Computed values

| Formula | Space group | Case | Functional | Remark | Result |
|---|---|---|---|---|---|
| Au₄Cu₂Zn₃ | No. 12 | - | DFT-r2SCAN | - | lattice constant a 11.97 Å; lattice constant b 3.774 Å; lattice constant c 6.295 Å; density 13.66 g/cm³; mean distance to the nearest neighbour 2.653 Å; β of the conventional cell 108.1 ° |
| Cu₂Sb₃ | No. 167 | - | DFT-PBEsol | - | lattice constant a 6.996 Å; lattice constant c 14.89 Å; density 7.772 g/cm³; mean distance to the nearest neighbour 2.573 Å; shortest distance between two atoms 2.528 Å |
| BaLaMn₂S₅ | No. 123 | iodine at the sulfur position (site 2 of 2), substitution level 1/20 | DFT-r2SCAN | not the ground state | lattice constant a 4.802 Å; lattice constant c 9.397 Å; mean distance from the doped site to its 2 nearest neighbours 2.743 Å; change in volume per atom 3.939 % |
| Sr₃Ni₄Cu₄ | No. 121 | cobalt at the copper position, substitution level 1/12 | DFT-r2SCAN | - | lattice constant a 7.392 Å; lattice constant c 7.388 Å; mean distance from the doped site to its 4 nearest neighbours 2.372 Å; change in volume per atom 0.148 % |
| La₅As₄Sb | No. 71 | - | DFT-r2SCAN | - | lattice constant a 4.428 Å; lattice constant b 6.286 Å; lattice constant c 22.20 Å |
| Ta₃B₂ | No. 127 | copper at the tantalum position (12-fold site), Cu doping level: 16.7% | DFT-r2SCAN | - | lattice constant a 6.040 Å; lattice constant c 3.286 Å; mean distance from the doped site to its 12 nearest neighbours 2.649 Å; change in volume per atom -4.595 % |
| InGa₅Al₂Sb₈ | No. 1 | - | DFT-r2SCAN | - | lattice constant a 4.376 Å; lattice constant b 7.551 Å; lattice constant c 15.06 Å |
| Ba2RuIrGa6 | Fm-3m | Pd substituting for Ru, 1 in 4 | DFT-r2SCAN | - | lattice constant a 9.655 Å; mean distance from the doped site to its 6 nearest neighbours 2.503 Å; change in volume per atom -0.800 % |
| aluminium tetraoxycarbide | No. 36 | molybdenum at the aluminum position (site 1 of 3), substitution level 1/24 | DFT-PBEsol | - | lattice constant a 5.779 Å; lattice constant b 8.632 Å; lattice constant c 9.103 Å; mean distance from the doped site to its 4 nearest neighbours 2.016 Å; change in volume per atom 1.094 % |
| SrWGaO5 | C2/c | Ta substituting for W, 1 in 4 | DFT-r2SCAN | - | lattice constant a 6.891 Å; lattice constant b 9.173 Å; lattice constant c 7.476 Å; mean distance from the doped site to its 6 nearest neighbours 1.987 Å; change in volume per atom 0.725 % |
| Ru₂Al₃ | No. 139 | chromium at the aluminum position (next to 6 Al and 8 Ru), substitution level 1/15 | DFT-PBEsol | - | lattice constant a 3.067 Å; lattice constant c 14.28 Å; mean distance from the doped site to its 14 nearest neighbours 2.769 Å; change in volume per atom -0.235 % |
| CaMg₃ | No. 194 | - | DFT-r2SCAN | - | lattice constant a 6.846 Å; lattice constant c 5.295 Å |
| BaBePH | No. 156 | gallium at the beryllium position, substitution level 1/9 | DFT-r2SCAN | - | lattice constant a 4.034 Å; lattice constant c 5.005 Å; mean distance from the doped site to its nearest neighbour 1.681 Å; change in volume per atom 1.275 % |
| Zr₂SbP | No. 194 | - | DFT-r2SCAN | - | lattice constant a 3.844 Å; lattice constant c 13.32 Å; density 6.532 g/cm³; mean distance to the nearest neighbour 2.696 Å; shortest distance between two atoms 2.608 Å |
| CaNiSi₂ | No. 63 | - | DFT-PBEsol | doubtful: the k-mesh, or the interpolation on it, may be too coarse | lattice constant a 3.860 Å; lattice constant c 10.46 Å |
| Ba₂Pd₆AlSb | No. 166 | - | DFT-r2SCAN | - | lattice constant a 6.894 Å; lattice constant c 17.09 Å; density 7.521 g/cm³; mean distance to the nearest neighbour 2.652 Å; shortest distance between two atoms 2.493 Å |